Computed values

In5Ga2Sb3As4 in R3m (uniaxial strain ∥ [0001]: -3.6%, transverse dimensions constant) was studied in r2SCAN, where its ⟨d_NN⟩ equals 2.596 angstrom, its smallest first-neighbour distance of indium equals 2.587 angstrom and its first-shell In bond distance (max.) equals 2.768 angstrom.
Within r2SCAN, sodium ozonide (NaO3) in P2_1 (external pressure of 5 GPa) is found to have a ⟨d_NN⟩ of 1.572 angstrom, a smallest first-neighbour distance of oxygen of 1.334 angstrom and a first-shell O bond distance (max.) of 1.349 angstrom.
RbPBr6 in C2/m (+3% (001) biaxial strain, out-of-plane dimension fixed) was studied in HSE06, where its ⟨d_NN⟩ equals 2.516 angstrom, its smallest first-neighbour distance of bromine equals 2.332 angstrom and its first-shell Br bond distance (max.) equals 2.359 angstrom.
Sn5PbAs6 in Cm (fixed Sn5GeAs6 cell) was studied in r2SCAN+D3(BJ), where its ⟨d_NN⟩ equals 2.639 angstrom and its mean Pb-site bond distance (CN = 4) equals 2.756 angstrom.
Within r2SCAN, LaScSe2 in P4/mmm (fixed YScSe2 cell) is found to have a ⟨d_NN⟩ of 2.815 angstrom and a mean La-site bond distance (CN = 6) of 2.816 angstrom.
Zr2Te3SeCl4 in Cm (strained +3% in shear between [100] and [010]) was studied in HSE06, where its ⟨d_NN⟩ equals 2.566 angstrom, its smallest first-neighbour distance of selenium equals 2.501 angstrom and its first-shell Se bond distance (max.) equals 3.125 angstrom.
RbKNaAs in F-43m (fixed RbKNaSb cell) was studied in PBEsol, where its ⟨d_NN⟩ equals 3.524 angstrom and its mean As-site bond distance (CN = 8) equals 3.524 angstrom.
SrCa2LiN in P4/mmm (fixed SrCa2AgN cell) was studied in r2SCAN, where its ⟨d_NN⟩ equals 2.666 angstrom and its mean Li-site bond distance (CN = 12) equals 3.531 angstrom.